According to r2SCAN meta-GGA, the (01-11) surface of Cr2Ta2S7 in P3 has a surface energy of 0.55 J/m².

According to r2SCAN meta-GGA, the (112) surface of BeZnGe2As4 in P-42c has a surface energy of 0.93 J/m².

According to r2SCAN+D4, a (01-18)-oriented Bi20Se3 surface in R-3m has a surface energy of 0.45 J/m².

At the r2SCAN meta-GGA level, a (2-1-12)-oriented Li3AgAu2Ga6O12 surface in P-31m shows a surface energy of 0.87 J/m².

At the r2SCAN+rVV10 level, the (010) surface of Cu2MgSiTe3S in Cm shows a surface energy of 0.63 J/m².

At the r2SCAN meta-GGA level, the (11-23) surface of Mg2Be17 in R-3m shows a surface energy of 1.84 J/m².

At the r2SCAN+rVV10 level, the (210) surface of InAlN2 in Pna21 shows a surface energy of 2.11 J/m².

According to r2SCAN meta-GGA, a (2 0 1)-oriented Ti4N5 surface in C2/m has a surface energy of 1.13 J/m².

At the r2SCAN+rVV10 level, a (0 0 1)-oriented KBaCuTeO6 surface in Imm2 (remark: perhaps lowered by a distortion) shows a surface energy of 0.61 J/m².

According to DFT (PBEsol), a (0001)-oriented Na2TlHf6N9 surface in P-31m has a surface energy of 0.39 J/m².

At the r2SCAN meta-GGA level, the (31-42) surface of Sc9Ti3N13 in R3 shows a surface energy of 1.31 J/m².

According to r2SCAN meta-GGA, the (122) surface of MnRhPdIn in P21/m has a surface energy of 1.57 J/m².

At the r2SCAN meta-GGA level, the (111) surface of CuNi2O4 in Fd-3m shows a surface energy of 1.29 J/m².

At the r2SCAN meta-GGA level, a (10-11)-oriented BaPtO3 surface in P63/mmc (remark: perhaps lowered by a distortion) shows a surface energy of 0.80 J/m².

According to r2SCAN meta-GGA, a (1 1 0)-oriented aragonite-type PrBO3 surface has a surface energy of 1.06 J/m².

According to r2SCAN meta-GGA, the (010) surface of K3Sr2Ca2Bi3F20 in Cmm2 has a surface energy of 0.24 J/m².

At the r2SCAN meta-GGA level, a (0 0 1)-oriented Sr2ZnO3 surface in Immm shows a surface energy of 0.75 J/m².

At the r2SCAN meta-GGA level, a (10-10)-oriented PdSn4 surface in P3121 shows a surface energy of 0.53 J/m².

According to r2SCAN+rVV10, a (0 1 1)-oriented CaTbAlTe4 surface in Pnma has a surface energy of 0.58 J/m².

According to r2SCAN meta-GGA, a (1 1 1)-oriented Ba2P7Br surface in P21/m has a surface energy of 0.29 J/m².

According to r2SCAN meta-GGA, the (001) surface of Rb3Nb8O12 in P4mm has a surface energy of 0.09 J/m².

According to r2SCAN+rVV10, a (0001)-oriented Nb3Si2Se6F6 surface in P321 has a surface energy of 0.05 J/m².

According to DFT (PBEsol), a (1 0 0)-oriented ordered CuIn0.75Ga1.25 surface in P4/mbm has a surface energy of 0.53 J/m².

According to r2SCAN meta-GGA, a (5 1 0)-oriented ordered Ga0.2Al0.8N surface in Cmc21 has a surface energy of 2.30 J/m².